DFT results

Compound  Space group  Case  Theory  Remark  Result
wurtzite AlN  -  Na_Al, charge 0, spin 1, about Cs symmetry, nucleus: Al with 4 N at 1.87 to 1.89 Å, 1.89 Å from the atom with the most spin, mean of 2 alike  HSE  the isotropic part lacks core polarization  isotropic ²⁷Al hyperfine coupling a -13.9 MHz; axial ²⁷Al hyperfine coupling b (A∥ = a + 2b) 0.47 MHz
Ge dangling bond backed by two Si and one Ge near the interface of SiO2 on relaxed Si0.5Ge0.5(001)  -  1.4 Å into the Si0.5Ge0.5 from interface 1, total charge 0, reaction: Ge-Cl + H2O → Ge-OH + HCl  HSE  one path at one site in one model; not checked against measurements  reaction energy (final less initial state) 0.76 eV
the reaction RuCl(CO)2* → RuCl(CO)* + CO* on Al/Ru-terminated RuAl(110)  -  -  harmonic transition-state theory on r2SCAN+rVV10//rev-vdW-DF2  the same calculation in rev-vdW-DF2 missed its lab check on barriers; the slab's lower magnetic state isn't used  log10 of the forward rate constant in s⁻¹ (200 °C) 11.3; log10 of the forward rate constant in s⁻¹ (300 °C) 11.5; log10 of the forward rate constant in s⁻¹ (400 °C) 11.7; log10 of the backward rate constant in s⁻¹ (300 °C, per site at unit coverages) 10.8
amorphous In-Ga-Zn oxide (In:Ga:Zn = 3:2:1)  -  In atom (bonded to 6 O; 1.88 Å from the defect) at an O vacancy (charge +2; the missing O was bonded to 1 In and 2 Ga; nearest metals In at 1.9 Å, Ga at 2.2 Å, Ga at 2.7 Å, Ga at 3.4 Å and Ga at 3.5 Å)  HSE06 on r2SCAN geometries  such values missed their lab check, which had only other elements; a learned potential made the glass; includes a lasting rearrangement of the glass  quadrupole coupling C_Q of ¹¹⁵In 197 MHz
the reaction SiH4* → SiH3* + H* on Si-terminated tetragonal WSi2(112) precovered with 14.5 O per nm²  -  1.24 nm² cell  harmonic transition-state theory on RPBE//rev-vdW-DF2  the layer has a lower arrangement that the search missed; the barrier may be too high, as the path starts above the reactants' lowest state; the surface itself rearranges; the layer rearranges into a higher form than its reference, and a lower one may exist; may include a further rebuilding of the surface  log10 of the reaction probability per collision from the gas (300 °C, if the layer doesn't block it) -26.4
4H-SiC  P63mc  vacancy of Si next to interstitial F, in its lowest form at each charge  HSE  the spin is unsure; not checked against measurements  change in formation energy at a hydrostatic volume change of -1.5% (charge -1, Fermi level at the valence band top) 153 meV; change in formation energy at a hydrostatic volume change of +1.5% (charge -1, Fermi level at the valence band top) -158 meV; change in formation energy at -2% biaxial strain in the (001) plane (charge -1, Fermi level at the valence band top) 288 meV; change in formation energy at +2% biaxial strain in the (001) plane (charge -1, Fermi level at the valence band top) -546 meV; change in formation energy at -1% strain under uniaxial stress along [100] in the most favourable orientation (charge -1, Fermi level at the valence band top) -25 meV; change in formation energy at +1% strain under uniaxial stress along [100] in the most favourable orientation (charge -1, Fermi level at the valence band top) -142 meV
the reaction Mo((CH3)3CN)2(N(CH3)2)2* → Mo(CH3C(CH2)(CH3)N)((CH3)3CN)(N(CH3)2)2* + H* on Si-terminated tetragonal MoSi2(112) precovered with 3.6 I per nm²  -  1.65 nm² cell  rev-vdW-DF2  the barrier may be too high, as the path starts above the reactants' lowest state  C-H distance in the transition state (breaking bond) 1.70 Å; magnitude of the transition state's imaginary frequency (rigid slab) 887 cm-1; net Bader charge on the adsorbate in the transition state -0.86 e; zero-point correction to the forward barrier -0.22 eV
HfZrO4  Pc, #7  Si_Hf-Al_Zr, alloy with ordered site occupancies, energetically preferred defect structure taken separately for each charge  HSE  not checked against measurements  change in formation energy at a hydrostatic volume change of -1.5% (charge -1, Fermi level at the valence band top) -138 meV; change in formation energy at a hydrostatic volume change of +1.5% (charge -1, Fermi level at the valence band top) 104 meV; change in formation energy at -2% biaxial strain in the (001) plane (charge -1, Fermi level at the valence band top) -396 meV; change in formation energy at +2% biaxial strain in the (001) plane (charge -1, Fermi level at the valence band top) 21 meV; change in formation energy at -1% strain under uniaxial stress along [100] (charge -1, Fermi level at the valence band top) 54 meV; change in formation energy at +1% strain under uniaxial stress along [100] (charge -1, Fermi level at the valence band top) -92 meV